Relaxed structures from a DFT study of interstitial Li at the intrinsic stacking fault on (111) in AlP (F-43m)

They can include metastable forms, forms that only their symmetry keeps from distorting, and reference structures, such as a clean host or a free molecule. Many lattices were held, and may come from another functional. Learned potentials proposed many of the starting structures, and made any amorphous part.

A periodic cell with the fault and a point defect at one site (96 Al, 1 Li and 96 P atoms, charge +1), relaxed in r2SCAN:
193
Lattice="11.6084 -6.7021 0 0 13.4042 0 0 0 25.2968" pbc="T T T"
Li 3.863 2.23 0.779
P 3.87 0.028 2.34
P 1.957 3.341 2.34
P 5.781 3.339 2.341
P 5.804 -3.346 2.359
P 9.678 -3.349 2.359
P -0.001 0 2.359
P 7.743 0.001 2.359
P 9.671 3.353 2.359
P 0.004 6.702 2.36
P 3.871 6.707 2.359
P 7.738 6.701 2.359
P 1.938 10.058 2.359
Al 1.931 -1.111 3.149
Al 5.811 -1.111 3.149
Al 0.002 2.229 3.149
Al 7.738 2.229 3.149
Al 1.943 5.59 3.15
Al 5.799 5.588 3.149
Al 7.741 -4.466 3.157
Al 9.678 -1.116 3.156
Al 9.672 5.586 3.156
Al 0.001 8.939 3.157
Al 3.871 8.941 3.156
Al 3.869 2.236 3.31
P 7.74 -4.467 5.52
P 1.94 -1.116 5.515
P 5.802 -1.116 5.515
P 9.674 -1.115 5.52
P 0.003 2.238 5.515
P 7.738 2.238 5.515
P 1.934 5.583 5.515
P 5.806 5.583 5.515
P 9.676 5.587 5.519
P 0.001 8.937 5.52
P 3.871 8.936 5.52
P 3.87 2.235 5.618
Al 9.675 -5.584 6.311
Al 3.871 -2.236 6.314
Al 7.74 -2.233 6.311
Al 1.911 1.103 6.338
Al 5.83 1.103 6.338
Al 9.675 1.119 6.311
Al -0.001 4.471 6.315
Al 3.87 4.498 6.338
Al 7.742 4.47 6.314
Al 1.936 7.82 6.311
Al 5.806 7.82 6.311
Al 0.002 11.171 6.311
P 9.675 -5.585 8.676
P 3.87 -2.235 8.678
P 7.738 -2.233 8.677
P 1.93 1.114 8.695
P 5.809 1.114 8.695
P 9.673 1.117 8.676
P -0.001 4.469 8.678
P 3.869 4.474 8.695
P 7.739 4.468 8.678
P 1.935 7.818 8.677
P 5.804 7.818 8.677
P 0.001 11.171 8.676
Al 5.805 -3.352 9.475
Al 9.672 -3.352 9.474
Al 3.869 -0.005 9.48
Al 7.745 -0.003 9.483
Al 1.931 3.353 9.481
Al 5.808 3.353 9.481
Al 9.675 3.351 9.474
Al 0 6.703 9.475
Al 3.87 6.709 9.483
Al 7.74 6.703 9.474
Al 11.603 6.699 9.483
Al 1.934 10.052 9.474
P 9.673 -3.353 11.848
P 9.672 3.349 11.848
P -0.001 6.701 11.849
P 7.737 6.701 11.848
P 1.933 10.052 11.848
P 5.804 10.052 11.849
P 3.868 -0.003 11.852
P 7.74 -0.003 11.854
P 5.804 3.35 11.853
P 1.933 3.35 11.852
P 3.868 6.703 11.855
P 11.605 6.7 11.854
Al 7.739 -2.238 12.643
Al 11.606 -2.235 12.642
Al 1.933 1.115 12.642
Al 5.804 1.115 12.642
Al 9.674 1.116 12.643
Al 3.868 4.467 12.642
Al 7.739 4.467 12.642
Al 11.607 4.465 12.643
Al 1.932 7.819 12.643
Al 5.805 7.819 12.643
Al 9.67 7.818 12.643
Al 3.868 11.167 12.642
P 7.738 -2.237 15.02
P 11.606 -2.235 15.019
P 1.934 1.115 15.018
P 5.802 1.116 15.018
P 9.673 1.115 15.019
P 3.868 4.466 15.018
P 7.738 4.467 15.019
P 11.606 4.465 15.019
P 1.932 7.819 15.019
P 5.803 7.819 15.02
P 9.671 7.817 15.019
P 3.868 11.167 15.019
Al 9.673 -3.354 15.803
Al 3.868 -0.002 15.8
Al 7.737 -0.001 15.798
Al 1.933 3.349 15.8
Al 5.803 3.35 15.801
Al 9.671 3.349 15.803
Al -0.001 6.701 15.803
Al 3.868 6.7 15.798
Al 7.736 6.701 15.803
Al 11.607 6.701 15.798
Al 1.932 10.053 15.803
Al 5.803 10.052 15.804
P 5.803 -3.351 18.177
P 9.674 -3.353 18.176
P 0.001 0 18.17
P 3.869 -0.002 18.173
P 7.736 0 18.17
P 1.934 3.35 18.173
P 5.803 3.35 18.174
P 9.671 3.349 18.176
P 0 6.701 18.177
P 3.868 6.698 18.17
P 7.737 6.7 18.176
P 1.933 10.053 18.176
Al 3.868 8.931 18.95
Al 1.934 -1.115 18.956
Al 5.803 -1.115 18.957
Al 9.669 -1.116 18.95
Al 0.001 2.232 18.956
Al 3.868 2.233 18.95
Al 7.736 2.232 18.957
Al 1.936 5.583 18.956
Al 5.801 5.583 18.956
Al 9.676 5.586 18.95
Al -0.001 8.935 18.957
Al 7.738 8.935 18.957
P 7.739 -4.468 21.332
P 1.935 -1.113 21.335
P 5.804 -1.113 21.335
P 9.663 -1.111 21.323
P 0.004 2.232 21.335
P 3.87 2.234 21.328
P 7.735 2.232 21.336
P 1.938 5.582 21.335
P 5.801 5.582 21.335
P 9.684 5.591 21.323
P 0 8.936 21.333
P 3.87 8.923 21.323
Al 9.674 -5.582 22.115
Al 7.736 -2.235 22.115
Al 11.598 -2.228 22.084
Al 1.942 1.121 22.118
Al 5.797 1.121 22.119
Al 9.673 1.121 22.115
Al 3.87 4.46 22.119
Al 7.75 4.474 22.086
Al 1.932 7.817 22.115
Al 5.807 7.818 22.115
Al 0.003 11.169 22.115
Al 3.869 11.158 22.084
P 9.69 -5.573 24.49
P 7.723 -2.225 24.49
P 11.531 -2.187 24.459
P 1.959 1.133 24.512
P 5.778 1.132 24.513
P 9.659 1.13 24.49
P 3.868 4.44 24.512
P 7.814 4.513 24.461
P 1.934 7.801 24.49
P 5.807 7.802 24.49
P 3.87 11.082 24.46
P 0.018 11.179 24.49
Al 3.868 -0.147 25.234
Al 1.806 3.427 25.234
Al 5.929 3.425 25.236
Al 9.643 -3.35 25.291
Al 0.007 0.004 25.294
Al 7.733 0.005 25.293
Al 11.592 0.029 25.291
Al 9.706 3.354 25.291
Al 3.871 6.695 25.293
Al 7.756 6.73 25.291
Al 1.92 10.026 25.291
Al 5.821 10.027 25.291

A periodic cell with the fault and a point defect at one site (96 Al, 1 Li and 96 P atoms, charge +1), relaxed in r2SCAN:
193
Lattice="11.6084 -6.7021 0 0 13.4042 0 0 0 25.2968" pbc="T T T"
Al 7.745 -0.003 -0.001
Al 3.869 6.709 -0.001
Al 11.603 6.699 -0.001
P 5.804 -3.351 2.358
P 9.673 -3.352 2.358
P 3.869 -0.001 2.362
P 7.741 -0.002 2.364
P 1.934 3.351 2.362
P 5.804 3.351 2.363
P 9.673 3.351 2.357
P 0 6.702 2.358
P 3.869 6.704 2.364
P 7.738 6.702 2.357
P 11.606 6.701 2.365
P 1.934 10.053 2.357
Al 7.739 -4.468 3.147
Al 11.607 -4.468 3.148
Al 5.804 -1.118 3.148
Al 9.676 -1.119 3.148
Al 3.869 2.234 3.149
Al 7.74 2.234 3.148
Al 1.934 5.586 3.148
Al 5.804 5.586 3.148
Al 9.671 5.584 3.148
Al 0 8.936 3.147
Al 3.869 8.939 3.148
Al 1.934 12.286 3.148
P 7.738 -4.468 5.518
P 1.934 -1.117 5.518
P 5.803 -1.117 5.518
P 9.675 -1.119 5.518
P 0 2.233 5.518
P 3.869 2.233 5.52
P 7.738 2.233 5.518
P 1.935 5.584 5.518
P 5.803 5.584 5.518
P 9.671 5.583 5.518
P -0.001 8.936 5.518
P 3.869 8.938 5.518
Al 3.869 -2.233 6.303
Al 7.739 -2.233 6.301
Al 1.934 1.116 6.304
Al 5.803 1.117 6.304
Al 9.672 1.116 6.301
Al 0.001 4.467 6.303
Al 3.869 4.467 6.304
Al 7.737 4.467 6.303
Al 11.607 4.469 6.3
Al 1.935 7.818 6.301
Al 5.802 7.819 6.301
Al 9.674 7.818 6.301
P 9.676 -5.587 8.673
P 3.868 -2.234 8.676
P 7.737 -2.232 8.673
P 1.934 1.117 8.678
P 5.802 1.117 8.678
P 9.67 1.116 8.673
P -0.001 4.467 8.677
P 3.868 4.466 8.678
P 7.737 4.467 8.676
P 1.936 7.816 8.673
P 5.801 7.817 8.673
P 0 11.173 8.673
Al 9.669 -3.352 9.457
Al 0.001 0 9.468
Al 3.868 -0.001 9.465
Al 7.736 0.001 9.467
Al 11.606 0.002 9.458
Al 1.934 3.35 9.465
Al 5.803 3.35 9.466
Al 9.675 3.35 9.456
Al 3.869 6.699 9.467
Al 7.739 6.704 9.456
Al 1.931 10.05 9.456
Al 5.805 10.05 9.458
P 9.664 -3.353 11.836
P 11.603 0.007 11.838
P 9.68 3.35 11.836
P 7.74 6.709 11.836
P 1.928 10.045 11.836
P 5.807 10.046 11.837
P 0.003 0.002 11.854
P 3.868 -0.003 11.853
P 7.732 0.002 11.853
P 1.931 3.351 11.853
P 5.805 3.351 11.853
P 3.868 6.695 11.853
Al 9.673 -5.583 12.631
Al 7.733 -2.234 12.631
Al 11.593 -2.228 12.601
Al 1.937 1.119 12.638
Al 5.798 1.119 12.638
Al 9.67 1.12 12.631
Al 3.868 4.462 12.638
Al 7.75 4.475 12.602
Al 1.932 7.815 12.631
Al 5.804 7.814 12.631
Al 0.002 11.169 12.631
Al 3.867 11.154 12.601
P 9.687 -5.574 15.013
P 7.719 -2.227 15.013
P 11.527 -2.189 14.983
P 1.958 1.131 15.036
P 5.777 1.13 15.037
P 9.656 1.129 15.013
P 3.867 4.439 15.037
P 7.816 4.513 14.984
P 1.93 7.799 15.013
P 5.806 7.799 15.012
P 3.868 11.077 14.983
P 0.016 11.177 15.013
Al 9.639 -3.351 15.814
Al 3.868 -0.15 15.752
Al 0.004 0.003 15.815
Al 7.731 0.003 15.814
Al 11.589 0.028 15.814
Al 1.804 3.425 15.752
Al 5.93 3.424 15.754
Al 9.705 3.352 15.815
Al 3.868 6.695 15.814
Al 7.755 6.729 15.815
Al 1.917 10.024 15.814
Al 5.818 10.023 15.814
Li 3.863 2.23 16.591
P 9.676 -3.351 18.178
P 5.802 -3.348 18.179
P 3.869 0.026 18.156
P 7.741 -0.002 18.177
P 1.956 3.338 18.156
P 5.781 3.338 18.157
P 9.67 3.351 18.179
P 0.001 6.7 18.179
P 3.869 6.706 18.177
P 7.736 6.7 18.179
P 11.605 6.701 18.177
P 1.935 10.056 18.178
Al 7.738 -4.468 18.977
Al 1.929 -1.112 18.967
Al 5.809 -1.112 18.966
Al 9.676 -1.118 18.975
Al 0.001 2.228 18.967
Al 7.736 2.227 18.967
Al 1.941 5.587 18.966
Al 5.797 5.587 18.967
Al 9.671 5.584 18.976
Al -0.001 8.937 18.977
Al 3.869 8.94 18.975
Al 3.869 2.234 19.124
P 7.739 -4.467 21.339
P 1.938 -1.116 21.333
P 5.801 -1.116 21.332
P 9.673 -1.116 21.338
P 0.002 2.238 21.333
P 7.736 2.237 21.333
P 1.933 5.582 21.332
P 5.805 5.582 21.333
P 9.674 5.586 21.339
P 0 8.937 21.339
P 3.869 8.936 21.338
P 3.869 2.234 21.433
Al 9.674 -5.584 22.129
Al 3.87 -2.235 22.133
Al 7.738 -2.233 22.129
Al 11.607 -2.232 22.133
Al 9.674 1.118 22.129
Al 7.74 4.469 22.133
Al 1.934 7.819 22.129
Al 5.804 7.82 22.129
Al 0 11.171 22.13
Al 1.91 1.103 22.156
Al 5.828 1.104 22.156
Al 3.869 4.496 22.156
P 9.674 -5.584 24.495
P 3.869 -2.235 24.497
P 7.738 -2.233 24.495
P 1.93 1.115 24.514
P 5.809 1.114 24.514
P 9.673 1.118 24.495
P -0.001 4.469 24.497
P 3.869 4.474 24.514
P 7.739 4.468 24.497
P 1.934 7.819 24.495
P 5.804 7.819 24.495
P 0 11.171 24.495
Al 5.805 -3.351 25.287
Al 9.672 -3.351 25.287
Al 3.869 -0.004 25.294
Al 1.931 3.353 25.294
Al 5.807 3.353 25.294
Al 9.675 3.351 25.287
Al 0 6.703 25.287
Al 7.739 6.703 25.286
Al 1.934 10.053 25.287

A periodic cell with the fault and a point defect at one site (96 Al, 1 Li and 96 P atoms, charge +1), relaxed in r2SCAN:
193
Lattice="11.6084 -6.7021 0 0 13.4042 0 0 0 25.2968" pbc="T T T"
P 9.674 -3.352 2.364
P 5.803 -3.349 2.364
P 0 0.001 2.36
P 3.868 0.001 2.363
P 7.736 0.001 2.359
P 1.934 3.351 2.363
P 5.803 3.351 2.364
P 9.671 3.35 2.364
P 0.001 6.702 2.364
P 3.868 6.7 2.359
P 7.736 6.702 2.364
P 1.933 10.055 2.364
Al 7.738 -4.468 3.145
Al 1.934 -1.115 3.146
Al 5.803 -1.114 3.146
Al 9.67 -1.116 3.139
Al 0.001 2.233 3.146
Al 3.868 2.234 3.144
Al 7.736 2.232 3.146
Al 1.936 5.584 3.146
Al 5.801 5.584 3.146
Al 9.675 5.586 3.14
Al -0.001 8.936 3.145
Al 3.868 8.934 3.14
P 7.738 -4.468 5.52
P 1.934 -1.113 5.525
P 5.803 -1.113 5.524
P 9.665 -1.113 5.513
P 0.003 2.232 5.524
P 3.869 2.234 5.522
P 7.734 2.232 5.525
P 1.937 5.583 5.524
P 5.8 5.583 5.524
P 9.681 5.59 5.513
P -0.001 8.936 5.52
P 3.868 8.927 5.513
Al 9.673 -5.583 6.302
Al 7.737 -2.235 6.302
Al 11.599 -2.23 6.28
Al 1.939 1.12 6.31
Al 5.798 1.12 6.31
Al 9.673 1.119 6.302
Al 3.869 4.462 6.31
Al 7.747 4.473 6.281
Al 1.932 7.818 6.302
Al 5.805 7.818 6.302
Al 0.001 11.169 6.302
Al 3.869 11.161 6.28
P 9.684 -5.579 8.677
P 7.727 -2.229 8.677
P 11.552 -2.203 8.655
P 1.952 1.127 8.704
P 5.785 1.127 8.704
P 9.663 1.123 8.678
P 3.869 4.447 8.703
P 7.793 4.499 8.656
P 1.933 7.806 8.677
P 5.805 7.807 8.677
P 3.868 11.105 8.655
P 0.011 11.175 8.678
Al 3.869 -0.105 9.428
Al 1.843 3.403 9.428
Al 5.893 3.402 9.429
Al 9.65 -3.352 9.479
Al 0.002 0.001 9.482
Al 7.736 0.001 9.482
Al 11.597 0.019 9.479
Al 9.696 3.35 9.478
Al 3.869 6.699 9.482
Al 7.749 6.721 9.478
Al 1.922 10.033 9.479
Al 5.815 10.034 9.479
Li 3.864 2.231 10.764
P 3.869 -0.003 11.847
P 1.932 3.352 11.847
P 5.804 3.351 11.847
P 9.674 -3.357 11.854
P 5.807 -3.348 11.854
P 7.751 -0.008 11.857
P 9.672 3.345 11.854
P 0.004 6.703 11.854
P 3.869 6.717 11.856
P 7.733 6.703 11.854
P 11.595 6.694 11.857
P 1.93 10.056 11.854
Al 7.743 -2.239 12.663
Al 11.587 -2.223 12.662
Al 1.898 1.096 12.684
Al 5.84 1.095 12.684
Al 9.679 1.115 12.663
Al 3.868 4.51 12.684
Al 7.757 4.478 12.662
Al 11.603 4.463 12.664
Al 1.932 7.825 12.663
Al 5.806 7.825 12.663
Al 9.667 7.817 12.664
Al 3.868 11.147 12.662
P 3.869 -2.233 15.028
P 7.74 -2.235 15.033
P 1.935 1.117 15.041
P 5.805 1.116 15.041
P 9.675 1.116 15.032
P 0.001 4.467 15.028
P 3.869 4.469 15.041
P 7.738 4.467 15.028
P 1.935 7.82 15.033
P 5.804 7.82 15.032
P 9.673 7.818 15.033
P -0.001 11.169 15.033
Al 5.806 -3.351 15.824
Al 9.673 -3.353 15.826
Al 3.87 -0.004 15.83
Al 7.745 -0.004 15.83
Al 9.674 3.349 15.825
Al 1.931 3.353 15.83
Al 5.807 3.353 15.829
Al 0.001 6.703 15.825
Al 3.87 6.709 15.83
Al 7.738 6.703 15.825
Al 11.603 6.699 15.829
Al 1.933 10.053 15.826
P 5.804 -3.351 18.188
P 9.674 -3.351 18.189
P 0 0 18.191
P 3.87 -0.001 18.191
P 7.739 0 18.192
P 1.934 3.352 18.191
P 5.805 3.351 18.19
P 9.673 3.352 18.189
P 0 6.701 18.188
P 3.87 6.703 18.192
P 7.739 6.701 18.188
P 1.936 10.054 18.189
Al 7.739 -4.468 18.978
Al 11.607 -4.468 18.982
Al 5.805 -1.118 18.982
Al 9.675 -1.117 18.981
Al 3.87 2.234 18.98
Al 7.74 2.234 18.982
Al 1.934 5.586 18.982
Al 5.805 5.586 18.982
Al 9.673 5.585 18.981
Al 0 8.936 18.978
Al 3.87 8.937 18.981
Al 1.934 12.286 18.982
P 7.738 -4.468 21.344
P 1.934 -1.117 21.347
P 5.804 -1.117 21.347
P 9.674 -1.117 21.347
P -0.001 2.235 21.347
P 3.869 2.234 21.345
P 7.739 2.235 21.347
P 1.934 5.586 21.347
P 5.804 5.586 21.347
P 9.673 5.585 21.347
P 0 8.937 21.344
P 3.869 8.937 21.347
Al 9.672 -5.585 22.134
Al 3.869 -2.234 22.135
Al 7.739 -2.234 22.134
Al 1.934 1.117 22.133
Al 5.803 1.118 22.133
Al 9.674 1.117 22.134
Al 0 4.469 22.135
Al 3.869 4.468 22.133
Al 7.738 4.469 22.135
Al 1.934 7.82 22.134
Al 5.804 7.82 22.134
Al -0.001 11.17 22.134
P 9.672 -5.585 24.503
P 3.869 -2.234 24.504
P 7.739 -2.234 24.503
P 1.934 1.118 24.502
P 5.803 1.118 24.502
P 9.674 1.117 24.503
P -0.001 4.468 24.504
P 3.869 4.468 24.502
P 7.738 4.468 24.504
P 11.607 4.468 24.503
P 1.934 7.82 24.503
P 5.804 7.82 24.503
Al 9.673 -3.352 25.288
Al 5.804 -3.35 25.288
Al 0 0.001 25.285
Al 3.869 0.001 25.287
Al 7.737 0.001 25.284
Al 1.934 3.351 25.287
Al 5.803 3.351 25.288
Al 9.672 3.35 25.288
Al 0 6.702 25.288
Al 3.869 6.702 25.284
Al 7.737 6.702 25.288
Al 1.933 10.055 25.288

A periodic cell with the fault and a point defect at one site (96 Al, 1 Li and 96 P atoms, charge +1), relaxed in r2SCAN:
193
Lattice="11.6084 -6.7021 0 0 13.4042 0 0 0 25.2968" pbc="T T T"
Al 11.607 -6.702 -0.002
P 9.674 -3.351 2.363
P 5.803 -3.35 2.364
P 3.869 0 2.365
P 7.739 -0.001 2.367
P 1.934 3.351 2.365
P 5.803 3.351 2.366
P 9.671 3.35 2.363
P 0 6.701 2.364
P 3.869 6.703 2.367
P 7.737 6.701 2.363
P 11.607 6.702 2.367
P 1.934 10.055 2.364
Al 7.738 -4.468 3.144
Al 9.675 -1.118 3.15
Al 9.671 5.584 3.149
Al -0.001 8.936 3.144
Al 3.869 8.938 3.15
Al 1.934 -1.116 3.15
Al 5.803 -1.116 3.151
Al 0 2.234 3.15
Al 3.869 2.234 3.151
Al 7.738 2.234 3.15
Al 1.935 5.584 3.15
Al 5.803 5.584 3.15
P 7.739 -4.469 5.515
P 1.935 -1.117 5.524
P 5.805 -1.117 5.524
P 9.677 -1.12 5.523
P 0.001 2.233 5.524
P 3.869 2.233 5.526
P 7.738 2.233 5.524
P 1.936 5.584 5.524
P 5.803 5.584 5.524
P 9.67 5.583 5.522
P 0 8.935 5.515
P 3.87 8.939 5.523
Al 3.87 -2.231 6.309
Al 7.741 -2.237 6.3
Al 1.935 1.116 6.308
Al 5.804 1.117 6.308
Al 9.677 1.116 6.299
Al 0.003 4.466 6.309
Al 3.87 4.467 6.308
Al 7.736 4.466 6.309
Al 11.607 4.465 6.299
Al 1.934 7.821 6.299
Al 5.806 7.821 6.299
Al 9.671 7.818 6.299
P 3.87 -2.229 8.688
P 7.742 -2.241 8.673
P 1.934 1.116 8.688
P 5.806 1.116 8.688
P 9.681 1.117 8.672
P 0.006 4.465 8.688
P 3.87 4.468 8.688
P 7.735 4.465 8.687
P 11.607 4.462 8.672
P 1.932 7.823 8.673
P 5.809 7.824 8.673
P 9.668 7.819 8.673
Al 7.75 -0.006 9.445
Al 3.87 6.713 9.446
Al 11.598 6.695 9.446
Al 9.676 -3.354 9.467
Al 5.806 -3.349 9.468
Al 3.87 0.004 9.479
Al 1.939 3.348 9.478
Al 5.801 3.348 9.478
Al 9.673 3.348 9.467
Al 0.004 6.701 9.468
Al 7.736 6.701 9.467
Al 1.934 10.055 9.467
P 9.685 -3.36 11.849
P 7.796 -0.033 11.828
P 9.663 3.342 11.849
P 7.726 6.696 11.849
P 11.55 6.668 11.828
P 3.87 6.767 11.828
P 1.933 10.067 11.849
P 5.806 -3.338 11.85
P 3.869 0.021 11.878
P 1.953 3.34 11.878
P 5.786 3.34 11.878
P 0.013 6.697 11.85
Al 7.751 -2.255 12.65
Al 1.841 1.063 12.597
Al 5.895 1.064 12.597
Al 3.869 4.573 12.597
Al 1.923 7.84 12.65
Al 3.869 -2.232 12.653
Al 9.697 1.117 12.65
Al 11.596 4.447 12.65
Al 0.002 4.466 12.653
Al 7.736 4.466 12.653
Al 5.816 7.839 12.65
Al 9.649 7.819 12.65
Li 3.865 2.231 13.928
P 9.673 -5.58 15.025
P 7.733 -2.235 15.025
P 11.594 -2.226 15.028
P 1.931 1.116 15.016
P 5.804 1.116 15.017
P 9.672 1.122 15.025
P 3.868 4.469 15.016
P 7.751 4.475 15.028
P 1.93 7.816 15.025
P 5.807 7.816 15.025
P 0.004 11.168 15.025
P 3.868 11.155 15.028
Al 9.666 -3.35 15.829
Al 3.868 -0.042 15.848
Al 7.757 -0.011 15.827
Al 11.603 0.005 15.828
Al 1.897 3.372 15.848
Al 5.839 3.372 15.847
Al 9.679 3.353 15.829
Al 3.868 6.724 15.827
Al 7.742 6.707 15.829
Al 11.588 6.691 15.827
Al 1.932 10.047 15.829
Al 5.805 10.047 15.828
P 9.669 -3.349 18.191
P 0.002 0.003 18.186
P 3.867 0 18.199
P 7.733 0.003 18.186
P 11.605 0.002 18.19
P 1.932 3.352 18.199
P 5.802 3.351 18.198
P 9.674 3.353 18.191
P 3.868 6.698 18.186
P 7.739 6.704 18.191
P 1.933 10.051 18.191
P 5.803 10.051 18.19
Al 7.737 -4.468 18.988
Al 11.6 -4.467 18.987
Al 5.805 -1.122 18.987
Al 9.671 -1.115 18.983
Al 3.867 2.235 18.99
Al 7.743 2.235 18.987
Al 11.607 2.235 18.988
Al 1.93 5.591 18.987
Al 5.805 5.59 18.987
Al 9.673 5.586 18.983
Al 3.868 8.935 18.983
Al 1.93 12.282 18.987
P 11.606 -4.467 21.349
P 1.932 -1.116 21.349
P 5.802 -1.116 21.349
P 9.67 -1.115 21.347
P 7.737 2.234 21.349
P 1.933 5.586 21.349
P 5.802 5.586 21.349
P 9.673 5.587 21.347
P 3.868 8.935 21.347
P 7.737 -4.467 21.351
P 3.867 2.235 21.351
P 11.606 2.235 21.351
Al 9.671 -5.585 22.14
Al 7.737 -2.234 22.14
Al 11.605 -2.232 22.137
Al 1.931 1.117 22.14
Al 5.803 1.117 22.14
Al 9.672 1.118 22.14
Al 3.867 4.47 22.141
Al 7.738 4.469 22.137
Al 11.606 4.469 22.14
Al 1.933 7.82 22.14
Al 5.802 7.82 22.14
Al 3.868 11.169 22.137
P 9.672 -5.585 24.506
P 3.868 -2.233 24.503
P 7.737 -2.233 24.506
P 11.607 -2.234 24.503
P 1.933 1.117 24.506
P 5.803 1.117 24.506
P 9.672 1.117 24.506
P 3.868 4.469 24.506
P 7.737 4.468 24.503
P 11.607 4.469 24.506
P 1.934 7.82 24.506
P 5.802 7.82 24.506
Al 5.802 -3.35 25.292
Al 9.673 -3.351 25.291
Al 3.868 0 25.292
Al 7.738 0 25.294
Al 1.933 3.351 25.292
Al 5.803 3.351 25.293
Al 9.672 3.351 25.291
Al -0.001 6.702 25.292
Al 3.868 6.703 25.294
Al 7.737 6.702 25.291
Al 1.934 10.054 25.292

A periodic cell with the fault and a point defect at one site (96 Al, 1 Li and 96 P atoms, charge +1), relaxed in r2SCAN:
193
Lattice="11.6084 -6.7021 0 0 13.4042 0 0 0 25.2968" pbc="T T T"
P 9.671 -3.35 2.355
P 3.869 -0.004 2.361
P 7.74 -0.001 2.356
P 11.606 0.001 2.356
P 1.931 3.353 2.361
P 5.807 3.353 2.362
P 9.675 3.352 2.355
P 3.869 6.704 2.356
P 7.741 6.703 2.355
P 11.606 6.701 2.357
P 1.934 10.051 2.354
P 5.804 10.051 2.356
Al 7.739 -4.468 3.14
Al 11.602 -4.47 3.134
Al 5.809 -1.121 3.134
Al 9.675 -1.118 3.14
Al 3.868 2.234 3.11
Al 7.745 2.232 3.134
Al 1.933 5.591 3.134
Al 5.805 5.592 3.134
Al 9.672 5.584 3.14
Al 0 8.937 3.14
Al 3.869 8.938 3.14
Al 1.93 12.282 3.134
P 7.738 -4.468 5.516
P 11.591 -4.462 5.511
P 5.807 -1.135 5.511
P 9.673 -1.117 5.516
P 3.868 2.234 5.512
P 7.754 2.24 5.511
P 1.92 5.596 5.511
P 5.817 5.596 5.511
P 9.673 5.585 5.516
P -0.001 8.936 5.516
P 3.869 8.936 5.516
P 1.931 12.269 5.511
Al 7.746 -2.24 6.307
Al 11.603 -2.231 6.307
Al 1.882 1.087 6.271
Al 5.853 1.088 6.271
Al 9.682 1.113 6.307
Al 3.868 4.527 6.271
Al 7.743 4.47 6.307
Al 11.6 4.462 6.307
Al 1.933 7.829 6.307
Al 5.805 7.829 6.307
Al 9.664 7.814 6.307
Al 3.869 11.165 6.307
Li 3.864 2.236 7.893
P 9.673 -5.579 8.678
P 7.732 -2.236 8.678
P 11.59 -2.224 8.678
P 1.922 1.11 8.688
P 5.812 1.111 8.687
P 9.671 1.123 8.678
P 3.867 4.479 8.688
P 7.754 4.477 8.678
P 1.929 7.815 8.678
P 5.808 7.815 8.678
P 3.869 11.15 8.678
P 0.005 11.168 8.678
Al 9.664 -3.35 9.489
Al 3.867 -0.059 9.525
Al 7.767 -0.017 9.496
Al 11.602 0.006 9.489
Al 1.882 3.38 9.526
Al 5.853 3.379 9.525
Al 9.68 3.352 9.489
Al 3.868 6.736 9.497
Al 7.743 6.708 9.489
Al 11.577 6.684 9.497
Al 1.931 10.045 9.489
Al 5.806 10.045 9.489
P 5.804 -3.352 11.86
P 9.672 -3.351 11.86
P 3.869 -0.004 11.878
P 7.738 0 11.861
P 11.607 0.001 11.86
P 1.93 3.353 11.879
P 5.806 3.353 11.878
P 9.674 3.352 11.859
P 3.869 6.703 11.861
P 7.739 6.702 11.859
P 11.607 6.702 11.861
P 1.934 10.052 11.859
Al 9.671 -5.583 12.661
Al 7.738 -2.236 12.661
Al 11.598 -2.228 12.668
Al 1.929 1.114 12.667
Al 5.808 1.114 12.667
Al 9.675 1.12 12.661
Al 3.868 4.474 12.667
Al 7.747 4.473 12.668
Al 1.931 7.82 12.661
Al 5.807 7.82 12.661
Al 0 11.167 12.661
Al 3.869 11.16 12.668
P 9.674 -5.585 15.031
P 7.739 -2.234 15.031
P 11.607 -2.233 15.035
P 1.934 1.117 15.034
P 5.804 1.117 15.034
P 9.673 1.118 15.031
P 3.869 4.469 15.034
P 7.74 4.469 15.035
P 1.934 7.819 15.031
P 5.804 7.819 15.031
P 0 11.17 15.031
P 3.869 11.169 15.035
Al 5.805 -3.352 15.822
Al 9.672 -3.351 15.823
Al 3.869 -0.001 15.823
Al 7.74 -0.001 15.823
Al 1.933 3.352 15.823
Al 5.805 3.352 15.822
Al 9.675 3.351 15.823
Al -0.001 6.704 15.822
Al 3.869 6.704 15.823
Al 7.739 6.704 15.823
Al 11.607 6.702 15.822
Al 1.934 10.053 15.823
P 5.805 -3.351 18.186
P 9.674 -3.351 18.187
P 0 0 18.186
P 3.87 0 18.187
P 7.739 0 18.187
P 1.935 3.351 18.187
P 5.804 3.351 18.186
P 9.674 3.351 18.187
P 0 6.703 18.186
P 3.87 6.703 18.187
P 7.739 6.703 18.187
P 1.934 10.053 18.187
Al 7.739 -4.468 18.974
Al 1.934 -1.117 18.974
Al 5.805 -1.117 18.974
Al 9.674 -1.117 18.974
Al 0 2.234 18.974
Al 3.87 2.234 18.974
Al 7.739 2.234 18.974
Al 1.935 5.586 18.974
Al 5.804 5.585 18.974
Al 9.673 5.585 18.974
Al 0 8.936 18.974
Al 3.87 8.937 18.974
P 7.739 -4.468 21.342
P 1.935 -1.117 21.342
P 5.804 -1.117 21.342
P 9.674 -1.117 21.342
P 0 2.234 21.342
P 3.869 2.234 21.342
P 7.739 2.234 21.342
P 1.935 5.585 21.342
P 5.804 5.585 21.342
P 9.673 5.585 21.342
P 0 8.936 21.342
P 3.87 8.937 21.342
Al 9.674 -5.585 22.125
Al 3.87 -2.234 22.126
Al 7.739 -2.234 22.125
Al 1.935 1.117 22.126
Al 5.804 1.117 22.126
Al 9.674 1.117 22.125
Al 0.001 4.468 22.126
Al 3.87 4.468 22.126
Al 7.738 4.467 22.126
Al 1.935 7.819 22.125
Al 5.804 7.819 22.125
Al 0 11.17 22.125
P 9.674 -5.585 24.496
P 3.87 -2.234 24.498
P 7.739 -2.234 24.496
P 1.934 1.117 24.498
P 5.804 1.117 24.499
P 9.674 1.117 24.496
P 0 4.468 24.498
P 3.87 4.468 24.499
P 7.738 4.468 24.498
P 1.935 7.819 24.496
P 5.804 7.819 24.496
P 0 11.17 24.496
Al 5.805 -3.352 25.279
Al 9.673 -3.351 25.278
Al 3.869 0 25.278
Al 7.74 -0.001 25.278
Al 1.935 3.351 25.278
Al 5.804 3.351 25.28
Al 9.674 3.351 25.278
Al 0 6.702 25.279
Al 3.87 6.703 25.278
Al 7.739 6.703 25.278
Al 1.934 10.052 25.277
Al -0.001 13.403 25.279
